Relaxed structures from a DFT study of these cases:
- a Si vacancy with added H near the interface of SiO2 on Si(001) (model 2)
- a Si vacancy near the interface of SiO2 on Si(001) (model 2)

They can include metastable forms and reference structures, such as a clean host or a free molecule. Learned potentials proposed many of the starting structures, and made any amorphous part.

A periodic cell (H6O84Si166, charge +1, net moment 1 μB), relaxed in r2SCAN:
256
Lattice="12.1738 0 0 0 12.1738 0 0.0833 -0.0539 29.9199" pbc="T T T"
H 12.116 8.165 0.062
Si 9.053 6.923 0.201
Si 7.03 10.731 0.547
Si 4.116 5.231 0.658
O 7.846 7.916 0.666
Si 0.931 0.397 0.832
O 8.587 5.556 0.94
H 3.524 1.208 1.138
Si 10.063 2.994 1.101
O 3.883 6.782 1.061
Si 11.151 7.734 1.087
O 2.043 11.408 1.149
Si 4.91 1.738 1.222
Si 0.028 4.077 1.215
Si 10.906 11.629 1.27
Si 7.315 8.824 1.943
O 2.987 9.079 1.89
Si 6.149 0.034 2.22
Si 8.729 4.57 2.24
Si 1.131 2.319 2.312
Si 4.737 3.74 2.369
Si 3.543 7.628 2.413
Si 9.92 1.134 2.497
Si 12.048 6.048 2.461
Si 10.987 9.633 2.467
Si 2.513 10.544 2.455
Si 6.734 4.238 3.55
Si 5.588 7.976 3.513
Si 9.03 9.166 3.63
Si 4.355 11.472 3.622
Si 7.929 0.637 3.65
Si 2.961 2.983 3.686
Si 1.793 6.651 3.699
Si 10.271 5.438 3.826
Si 0.633 10.198 3.827
Si 11.647 1.792 3.889
Si 6.124 6.098 4.903
Si 3.675 1.136 4.985
Si 7.297 2.44 5.015
Si 4.941 9.686 5.025
Si 8.494 10.97 5.035
Si 2.388 4.815 5.052
Si 9.634 7.328 5.053
Si 0.052 12.079 5.136
Si 10.965 3.635 5.166
Si 1.221 8.404 5.165
Si 4.286 5.449 6.315
Si 1.896 0.53 6.432
Si 5.476 1.777 6.383
Si 9.109 3.008 6.437
Si 7.849 6.678 6.414
Si 11.501 7.862 6.435
Si 3.1 9.063 6.405
Si 6.707 10.328 6.421
Si 10.346 11.511 6.419
Si 0.615 4.245 6.49
Si 4.875 3.626 7.724
Si 3.675 7.243 7.749
Si 9.741 1.17 7.772
Si 1.25 2.372 7.776
Si 8.491 4.849 7.773
Si 12.144 6.066 7.82
Si 7.276 8.498 7.791
Si 10.947 9.695 7.798
Si 2.482 10.88 7.788
Si 6.072 12.12 7.785
Si 7.923 0.545 9.11
Si 11.593 1.753 9.134
Si 3.067 2.994 9.126
Si 6.68 4.222 9.133
Si 1.832 6.684 9.129
Si 5.448 7.891 9.149
Si 9.118 9.092 9.143
Si 0.63 10.298 9.138
Si 10.321 5.441 9.158
Si 4.266 11.473 9.19
Si 3.665 1.153 10.5
Si 7.292 2.357 10.45
Si 10.931 3.59 10.474
Si 2.464 4.85 10.456
Si 6.089 6.08 10.475
Si 9.722 7.272 10.515
Si 1.238 8.493 10.535
Si 8.508 10.911 10.498
Si 12.191 12.103 10.521
Si 4.803 9.633 10.608
Si 5.505 1.733 11.847
Si 9.111 2.942 11.817
Si 0.646 4.21 11.802
Si 4.289 5.435 11.835
Si 1.863 0.505 11.882
Si 7.89 6.722 11.859
Si 11.566 7.948 11.895
Si 6.671 10.33 11.851
Si 10.346 11.477 11.868
Si 2.97 8.981 12.066
Si 11.928 5.976 13.047
Si 1.28 2.4 13.138
Si 4.95 3.601 13.125
Si 8.453 4.809 13.069
Si 9.704 1.115 13.196
Si 7.315 8.58 13.227
Si 6.029 12.098 13.264
Si 3.58 7.035 13.407
Si 10.946 9.718 13.351
Si 2.409 10.889 13.385
Si 11.59 1.807 14.406
Si 3.1 3.141 14.453
Si 6.721 4.271 14.549
Si 10.205 5.425 14.49
Si 5.476 7.95 14.524
Si 7.867 0.511 14.587
Si 9.093 9.17 14.72
Si 4.24 11.545 14.744
Si 0.554 10.37 14.792
Si 2.636 5.365 15.227
Si 11.008 3.62 15.726
Si 7.426 2.441 15.838
Si 6.34 6.231 15.836
Si 3.666 1.371 15.935
Si 9.363 7.133 15.889
Si 12.127 0.187 15.99
Si 4.829 9.613 16.1
Si 8.489 11.009 16.165
Si 0.995 8.577 16.257
O 7.853 6.653 16.472
Si 0.748 4.664 16.608
Si 4.156 6.104 16.931
Si 10.104 0.327 17.236
Si 5.577 2.032 17.188
Si 9.382 2.646 17.161
Si 11.377 7.279 17.241
Si 1.777 0.979 17.279
Si 3.182 8.283 17.289
O 12.209 5.891 17.436
Si 6.718 10.012 17.524
O 5.356 3.444 17.966
H 2.168 12.1 18.247
O 5.937 0.938 18.324
Si 1.485 3.134 18.266
O 9.108 3.437 18.588
Si 4.251 4.452 18.587
O 10.986 7.609 18.776
O 2.909 3.601 18.912
O 3.053 8.54 18.906
O 10.271 10.115 18.875
Si 6.017 11.653 19.004
Si 10.619 11.638 19.328
O 0.368 3.233 19.449
O 6.261 7.135 19.488
Si 7.091 8.548 19.457
O 4.567 11.311 19.634
Si 10.205 8.705 19.65
O 8.661 8.272 19.818
O 12.166 11.771 19.823
O 4.822 4.992 19.992
Si 8.929 3.216 20.191
O 7.11 11.688 20.204
O 8.008 1.919 20.435
Si 2.946 8.338 20.516
Si 5.367 6.369 20.63
H 6.509 9.319 20.576
O 9.695 12.054 20.598
O 2.429 0.067 20.785
O 10.367 2.909 20.845
Si 11.97 2.97 20.944
O 8.242 4.472 20.947
O 1.435 7.908 20.9
Si 8.206 0.409 20.976
O 4.079 7.283 21.016
O 11.051 8.915 21.001
Si 3.7 11.257 20.993
Si 0.848 0.093 21.122
O 3.202 9.748 21.241
O 0.396 1.586 21.501
Si 12.226 8.071 21.738
O 6.287 5.943 21.897
O 11.599 6.603 21.901
O 0.177 4.106 22.004
O 4.613 11.668 22.25
Si 7.342 4.761 22.28
H 8.027 0.311 22.426
O 0.634 11.3 22.373
O 6.616 3.375 22.722
Si 11.991 5.398 22.887
O 0.281 8.838 23.145
O 8.246 5.218 23.549
Si 0.085 10.39 23.571
O 4.973 1.569 23.718
O 1.127 5.838 23.704
Si 4.628 0.003 23.781
O 10.708 10.794 23.795
O 10.817 5.217 23.959
Si 6.114 2.635 24.078
O 3.173 11.935 24.438
Si 9.418 4.774 24.588
O 9.517 3.164 24.733
O 5.732 11.415 24.664
O 7.309 1.842 24.847
O 8.215 10.621 24.778
O 5.596 6.352 24.945
O 6.312 8.88 24.948
O 0.951 10.64 24.921
O 5.477 3.752 25.039
O 3.218 5.23 24.985
Si 9.725 11.102 25.041
Si 1.634 5.415 25.166
O 9.645 0.539 25.267
Si 6.738 10.381 25.363
Si 8.809 1.913 25.461
Si 4.724 5.095 25.477
Si 2.404 11.035 25.528
O 0.953 3.985 25.574
Si 6.035 7.598 25.873
O 3.283 9.726 25.899
O 9.202 5.471 26.04
O 1.27 6.614 26.199
O 10.319 10.183 26.229
O 2.92 2.518 26.478
Si 1.377 2.925 26.733
O 7.367 7.242 26.719
O 0.46 1.564 26.82
O 4.838 7.904 26.916
O 2.202 11.808 26.933
O 8.748 2.237 27.042
O 6.689 10.512 26.997
O 4.716 5.138 27.096
H 3.606 2.562 27.152
Si 8.269 6.014 27.251
Si 3.721 8.996 27.287
O 12.022 8.499 27.501
Si 1.091 7.424 27.591
Si 11.144 9.877 27.572
Si 0.913 0.248 27.686
O 7.296 4.797 27.724
O 2.425 8.287 27.94
O 12.033 11.208 27.852
O 5.435 2.893 28.07
O 1.16 3.701 28.12
Si 5.763 4.489 28.126
O 5.516 0.276 28.27
O 4.421 10.041 28.324
Si 5.838 10.847 28.363
O 9.28 0.146 28.504
Si 8.869 1.714 28.548
O 9.135 6.562 28.516
O 0.919 6.274 28.74
O 10.02 9.786 28.765
Si 5.865 1.66 29.043
O 1.256 0.761 29.19
O 7.455 1.809 29.323
Si 1.314 4.779 29.289
O 9.877 2.634 29.414
O 5.49 5.102 29.591
Si 9.395 11.084 29.586
O 2.878 4.708 29.764

A periodic cell (H6O84Si166, charge +2), relaxed in r2SCAN:
256
Lattice="12.1738 0 0 0 12.1738 0 0.0833 -0.0539 29.9199" pbc="T T T"
H 12.122 8.175 0.071
Si 9.052 6.946 0.202
Si 7.014 10.747 0.55
Si 4.114 5.251 0.662
O 7.842 7.932 0.672
Si 0.92 0.409 0.835
O 8.592 5.573 0.933
H 3.507 1.225 1.142
Si 10.057 3.01 1.095
O 3.875 6.799 1.07
Si 11.149 7.751 1.093
Si 4.893 1.755 1.227
Si 0.024 4.096 1.215
O 2.029 11.421 1.162
Si 10.893 11.643 1.271
Si 7.305 8.838 1.946
O 2.972 9.094 1.906
Si 6.133 0.05 2.224
Si 8.723 4.588 2.235
Si 1.119 2.333 2.315
Si 4.725 3.756 2.374
Si 3.533 7.643 2.423
Si 9.908 1.151 2.496
Si 12.039 6.062 2.468
Si 10.977 9.649 2.473
Si 2.498 10.559 2.468
Si 6.725 4.255 3.547
Si 5.579 7.991 3.521
Si 9.02 9.177 3.636
Si 4.343 11.487 3.631
Si 7.917 0.651 3.651
Si 2.948 2.999 3.69
Si 1.782 6.666 3.71
Si 10.262 5.451 3.834
Si 0.616 10.214 3.841
Si 11.632 1.806 3.893
Si 6.115 6.111 4.906
Si 3.661 1.152 4.992
Si 7.287 2.458 5.014
Si 4.928 9.701 5.033
Si 8.479 10.981 5.038
Si 2.375 4.828 5.061
Si 9.625 7.341 5.064
Si 0.032 12.096 5.15
Si 10.95 3.646 5.178
Si 1.209 8.42 5.177
Si 4.277 5.46 6.318
Si 1.881 0.547 6.439
Si 5.467 1.795 6.382
Si 9.089 3.019 6.449
Si 7.84 6.684 6.42
Si 3.092 9.076 6.416
Si 6.696 10.337 6.429
Si 10.322 11.52 6.432
Si 0.602 4.258 6.5
Si 11.495 7.872 6.452
Si 4.863 3.638 7.731
Si 9.711 1.177 7.788
Si 1.23 2.384 7.788
Si 8.477 4.859 7.789
Si 12.129 6.072 7.839
Si 3.664 7.251 7.757
Si 7.268 8.506 7.795
Si 10.933 9.708 7.814
Si 2.474 10.9 7.797
Si 6.067 12.141 7.787
Si 7.896 0.548 9.145
Si 11.564 1.765 9.135
Si 3.053 3.011 9.13
Si 6.657 4.234 9.149
Si 1.827 6.686 9.139
Si 0.635 10.299 9.15
Si 10.301 5.443 9.173
Si 5.441 7.892 9.151
Si 9.106 9.079 9.152
Si 4.268 11.501 9.189
Si 3.656 1.182 10.518
Si 7.266 2.38 10.489
Si 10.918 3.585 10.486
Si 2.432 4.843 10.477
Si 6.065 6.088 10.504
Si 9.724 7.282 10.536
Si 1.231 8.491 10.55
Si 8.516 10.902 10.512
Si 12.177 12.117 10.517
Si 4.821 9.663 10.587
Si 9.09 2.945 11.838
Si 0.588 4.236 11.796
Si 1.867 0.498 11.884
Si 5.467 1.759 11.904
Si 4.244 5.459 11.86
Si 7.879 6.708 11.868
Si 11.564 7.897 11.89
Si 6.681 10.318 11.861
Si 10.366 11.464 11.875
Si 3.008 9.023 12.021
Si 1.195 2.409 13.132
Si 8.436 4.808 13.112
Si 9.7 1.097 13.191
Si 4.914 3.691 13.24
Si 12.136 6.032 13.186
Si 7.331 8.565 13.252
Si 11.009 9.695 13.333
Si 6.041 12.096 13.269
Si 3.597 7.124 13.398
Si 2.418 10.886 13.379
Si 11.568 1.739 14.446
Si 3.123 2.79 14.363
Si 10.24 5.401 14.414
Si 7.884 0.477 14.587
Si 6.742 4.261 14.643
Si 5.513 7.905 14.583
Si 1.683 6.391 14.747
Si 9.161 9.161 14.688
Si 4.272 11.477 14.72
Si 0.627 10.274 14.813
Si 11.01 3.613 15.703
Si 9.543 7.139 15.826
Si 7.461 2.386 15.859
Si 6.542 6.271 15.929
Si 12.168 0.105 16.016
Si 3.705 1.252 15.992
Si 1.209 8.298 16.117
Si 4.876 9.612 16.113
Si 8.556 10.977 16.148
Si 0.78 4.697 16.49
O 8.052 6.705 16.493
Si 5.632 1.95 17.221
Si 9.423 2.608 17.169
Si 11.499 7.261 17.222
Si 10.148 0.273 17.266
Si 1.781 0.981 17.304
Si 3.315 8.323 17.393
O 12.22 5.815 17.472
Si 6.764 10.017 17.488
Si 4.938 6.481 17.687
O 5.394 3.36 18.01
Si 1.518 3.197 18.178
H 2.15 -0.004 18.346
O 5.946 0.859 18.374
O 9.064 3.395 18.579
Si 4.385 4.41 18.685
O 11.067 7.679 18.723
O 2.928 3.753 18.793
O 3.038 8.649 18.98
O 9.999 10.065 18.99
Si 6.062 11.579 19.065
O 5.95 7.001 19.207
Si 7.055 8.414 19.274
O 0.424 3.318 19.384
Si 10.564 11.548 19.373
O 8.584 7.966 19.625
Si 10.103 8.587 19.622
O 4.625 11.182 19.686
O 12.133 11.549 19.822
Si 8.938 3.188 20.188
O 4.865 4.789 20.195
O 7.164 11.621 20.252
O 8.011 1.903 20.488
H 6.473 8.99 20.506
Si 2.896 8.343 20.569
Si 5.279 6.267 20.681
O 2.42 12.083 20.725
O 9.731 12.092 20.654
O 10.407 2.903 20.769
Si 12.012 2.952 20.86
O 8.266 4.461 20.937
O 1.361 7.985 20.893
Si 8.225 0.393 21.033
O 3.982 7.171 20.977
O 10.868 8.765 21.022
Si 3.729 11.184 21.035
Si 0.838 -0.013 21.062
O 0.427 1.521 21.294
O 3.299 9.664 21.382
Si 12.136 8.031 21.736
O 6.406 6.071 21.804
O 11.641 6.511 21.859
O 0.211 4.014 22.002
Si 7.385 4.807 22.268
O 4.611 11.713 22.259
O 0.617 11.294 22.38
H 8.027 0.295 22.478
O 6.563 3.487 22.723
Si 12.03 5.325 22.872
O 0.175 8.825 23.127
O 8.289 5.263 23.526
Si 12.225 10.383 23.574
O 4.962 1.617 23.701
O 1.16 5.794 23.678
Si 4.616 0.049 23.795
O 10.688 10.827 23.802
O 10.851 5.188 23.946
Si 6.097 2.688 24.072
O 3.155 11.965 24.433
Si 9.443 4.797 24.59
O 9.509 3.189 24.745
O 5.721 11.463 24.676
O 7.306 1.885 24.8
O 8.196 10.649 24.779
O 5.598 6.376 24.94
O 6.292 8.914 24.94
O 0.955 10.606 24.9
O 3.221 5.261 25.014
O 5.47 3.778 25.066
Si 9.705 11.127 25.052
Si 1.631 5.419 25.17
O 9.624 0.565 25.271
Si 6.72 10.413 25.369
Si 8.789 1.938 25.463
Si 4.726 5.128 25.503
Si 2.396 11.039 25.517
O 0.959 3.987 25.579
Si 6.036 7.628 25.869
O 3.299 9.746 25.88
O 9.215 5.511 26.029
O 1.232 6.631 26.172
O 10.303 10.202 26.231
O 2.922 2.517 26.494
Si 1.379 2.929 26.744
O 7.377 7.274 26.699
O 0.456 1.572 26.823
O 4.841 7.925 26.915
O 2.179 11.803 26.922
O 8.7 2.249 27.044
O 6.672 10.534 27.001
O 4.728 5.176 27.118
H 3.61 2.593 27.163
Si 8.278 6.05 27.245
Si 3.716 9.014 27.276
O 12.004 8.512 27.496
Si 1.075 7.438 27.573
Si 11.126 9.89 27.575
Si 0.902 0.253 27.688
O 7.305 4.833 27.722
O 2.412 8.301 27.906
O 12.015 11.22 27.854
O 5.448 2.922 28.077
O 1.158 3.709 28.127
Si 5.778 4.518 28.141
O 5.502 0.299 28.274
O 4.403 10.06 28.321
Si 5.819 10.869 28.368
O 9.269 0.161 28.501
O 9.138 6.597 28.512
Si 8.852 1.727 28.552
O 0.916 6.286 28.723
O 10.003 9.799 28.767
Si 5.856 1.681 29.05
O 1.254 0.763 29.191
O 7.446 1.817 29.342
Si 1.315 4.797 29.287
O 9.866 2.651 29.408
O 5.5 5.124 29.608
Si 9.38 11.1 29.586
O 2.881 4.732 29.756

A periodic cell (H6O84Si166, charge +2), relaxed in r2SCAN:
256
Lattice="12.1738 0 0 0 12.1738 0 0.0833 -0.0539 29.9199" pbc="T T T"
H 12.124 8.179 0.07
Si 9.053 6.94 0.203
Si 7.017 10.745 0.537
Si 4.111 5.248 0.661
O 7.85 7.938 0.668
Si 0.924 0.405 0.824
O 8.582 5.58 0.951
H 3.516 1.22 1.148
Si 10.054 3.006 1.091
O 3.882 6.798 1.07
Si 11.152 7.748 1.089
Si 4.902 1.752 1.222
Si 0.02 4.09 1.209
O 2.034 11.42 1.159
Si 10.898 11.64 1.265
Si 7.31 8.844 1.938
O 2.983 9.094 1.905
Si 6.142 0.047 2.216
Si 8.725 4.582 2.238
Si 1.122 2.331 2.304
Si 4.731 3.753 2.369
Si 3.54 7.642 2.419
Si 9.913 1.148 2.491
Si 12.044 6.059 2.46
Si 10.984 9.648 2.468
Si 2.507 10.559 2.462
Si 6.727 4.251 3.549
Si 5.589 7.99 3.517
Si 7.923 0.65 3.646
Si 9.026 9.182 3.634
Si 4.353 11.489 3.625
Si 2.952 2.995 3.681
Si 1.786 6.663 3.704
Si 10.267 5.447 3.828
Si 0.625 10.213 3.836
Si 11.64 1.805 3.885
Si 6.122 6.111 4.902
Si 3.668 1.152 4.985
Si 7.29 2.454 5.013
Si 4.938 9.702 5.026
Si 8.492 10.988 5.036
Si 2.385 4.826 5.053
Si 9.634 7.342 5.051
Si 0.045 12.098 5.139
Si 10.96 3.647 5.169
Si 1.219 8.419 5.169
Si 4.284 5.462 6.314
Si 1.894 0.546 6.434
Si 5.472 1.791 6.381
Si 9.1 3.018 6.44
Si 7.847 6.688 6.415
Si 11.497 7.875 6.44
Si 3.1 9.077 6.41
Si 6.706 10.343 6.422
Si 10.342 11.528 6.426
Si 0.612 4.256 6.491
Si 4.872 3.642 7.725
Si 9.733 1.188 7.782
Si 1.247 2.387 7.779
Si 8.484 4.862 7.778
Si 12.143 6.077 7.821
Si 3.676 7.254 7.752
Si 7.281 8.513 7.788
Si 10.946 9.712 7.8
Si 2.48 10.896 7.789
Si 6.069 12.138 7.785
Si 7.918 0.556 9.119
Si 11.595 1.766 9.14
Si 3.067 3.01 9.127
Si 6.67 4.231 9.147
Si 1.831 6.693 9.132
Si 5.453 7.899 9.147
Si 9.117 9.102 9.145
Si 0.632 10.31 9.142
Si 10.318 5.447 9.157
Si 4.269 11.492 9.188
Si 3.665 1.173 10.501
Si 7.284 2.37 10.467
Si 10.93 3.602 10.478
Si 2.456 4.861 10.464
Si 6.087 6.101 10.491
Si 9.722 7.278 10.509
Si 1.239 8.502 10.536
Si 8.509 10.922 10.502
Si 12.192 12.115 10.524
Si 4.819 9.654 10.597
Si 9.118 2.942 11.824
Si 0.639 4.221 11.817
Si 1.87 0.525 11.879
Si 5.495 1.746 11.867
Si 4.272 5.447 11.851
Si 7.899 6.726 11.867
Si 11.563 7.946 11.886
Si 6.677 10.34 11.859
Si 10.351 11.484 11.87
Si 2.985 9.013 12.044
Si 1.268 2.406 13.149
Si 8.459 4.805 13.069
Si 11.948 5.998 13.075
Si 9.709 1.114 13.205
Si 4.935 3.628 13.154
Si 7.333 8.587 13.232
Si 10.947 9.713 13.335
Si 6.034 12.108 13.276
Si 3.601 7.104 13.413
Si 2.435 10.915 13.369
Si 11.606 1.755 14.434
Si 3.071 3.163 14.467
Si 10.219 5.396 14.495
Si 5.505 7.962 14.548
Si 7.88 0.504 14.597
Si 6.738 4.264 14.558
Si 9.11 9.165 14.729
Si 0.598 10.305 14.744
Si 4.252 11.553 14.757
Si 2.596 5.421 15.3
Si 11.015 3.586 15.743
Si 7.432 2.43 15.845
Si 6.365 6.219 15.841
Si 3.66 1.385 15.949
Si 9.38 7.112 15.882
Si 12.146 0.125 16.036
Si 1.156 8.32 15.95
Si 4.874 9.624 16.125
Si 8.497 11 16.176
O 7.875 6.641 16.478
Si 0.724 4.626 16.701
Si 4.205 6.071 16.962
Si 11.465 7.27 17.109
Si 5.588 2.008 17.197
Si 9.383 2.63 17.182
Si 10.109 0.297 17.271
Si 1.795 0.948 17.312
Si 3.251 8.244 17.278
O 12.148 5.845 17.522
Si 6.767 9.982 17.557
O 5.377 3.398 18.014
O 5.956 0.871 18.28
Si 1.494 3.092 18.34
H 2.204 12.057 18.258
O 11.355 8.083 18.496
O 9.104 3.444 18.591
Si 4.279 4.418 18.624
O 2.927 3.581 18.945
O 2.957 8.54 18.86
Si 6.033 11.621 19.036
O 9.917 10.186 19.102
O 8.865 7.862 19.393
Si 7.309 8.406 19.357
Si 10.51 11.662 19.42
O 0.389 3.186 19.526
O 6.271 7.147 19.476
Si 10.265 8.676 19.522
O 4.563 11.294 19.629
O 12.085 11.656 19.844
O 4.86 4.986 20.009
Si 8.899 3.258 20.201
O 7.091 11.724 20.258
O 7.93 1.993 20.438
Si 2.912 8.329 20.482
Si 5.381 6.386 20.624
H 7.106 9.221 20.574
O 2.372 0.032 20.736
O 9.672 0.062 20.68
O 10.334 2.945 20.858
O 8.226 4.525 20.947
O 4.071 7.289 20.946
O 1.423 7.875 20.899
O 11.006 8.759 20.938
Si 8.144 0.503 21.026
Si 11.934 2.908 21.001
Si 3.664 11.25 20.972
Si 0.797 0.007 21.118
O 3.182 9.733 21.206
O 0.292 1.48 21.51
Si 12.198 7.98 21.716
O 11.63 6.484 21.849
O 6.287 5.991 21.908
O 0.176 3.987 22.105
O 4.554 11.684 22.233
Si 7.334 4.797 22.294
O 0.648 11.194 22.358
H 7.942 0.424 22.473
O 6.599 3.414 22.732
Si 12 5.335 22.91
O 0.188 8.758 23.127
O 8.248 5.244 23.557
Si 12.236 10.316 23.566
O 4.963 1.575 23.7
O 1.133 5.819 23.702
Si 4.599 0.011 23.768
O 10.702 10.78 23.792
O 10.818 5.227 23.983
Si 6.099 2.643 24.076
O 3.147 11.937 24.433
Si 9.413 4.783 24.598
O 5.712 11.411 24.628
O 9.502 3.171 24.727
O 7.297 1.845 24.835
O 8.201 10.633 24.764
O 6.306 8.882 24.947
O 0.954 10.557 24.899
O 3.22 5.244 24.999
O 5.608 6.349 24.953
Si 9.713 11.104 25.032
O 5.46 3.746 25.054
Si 1.634 5.417 25.173
O 9.637 0.543 25.25
Si 6.721 10.391 25.345
Si 8.798 1.915 25.451
Si 4.725 5.101 25.487
Si 2.39 11.009 25.512
O 0.959 3.987 25.585
Si 6.038 7.602 25.877
O 3.3 9.724 25.887
O 9.199 5.473 26.052
O 1.256 6.623 26.192
O 10.3 10.188 26.227
O 2.916 2.486 26.495
Si 1.379 2.921 26.74
O 7.372 7.255 26.725
O 0.451 1.567 26.821
O 4.841 7.904 26.921
O 2.166 11.78 26.913
O 8.734 2.236 27.033
O 6.668 10.537 26.98
H 3.616 2.604 27.145
O 4.713 5.148 27.107
Si 8.269 6.025 27.258
Si 3.72 8.996 27.281
O 12.009 8.507 27.502
Si 1.081 7.434 27.583
Si 11.126 9.882 27.569
Si 0.898 0.244 27.678
O 7.296 4.81 27.739
O 2.416 8.294 27.929
O 12.005 11.217 27.856
O 5.429 2.908 28.077
O 1.169 3.7 28.128
Si 5.763 4.503 28.135
O 5.494 0.288 28.272
O 4.411 10.045 28.322
Si 5.821 10.861 28.349
O 9.274 0.153 28.502
Si 8.858 1.719 28.541
O 9.138 6.573 28.522
O 0.91 6.283 28.735
O 10.005 9.788 28.767
Si 5.855 1.67 29.041
O 1.257 0.754 29.182
O 7.446 1.809 29.321
Si 1.311 4.791 29.284
O 9.864 2.643 29.408
O 5.488 5.116 29.601
Si 9.385 11.091 29.58
O 2.87 4.728 29.775
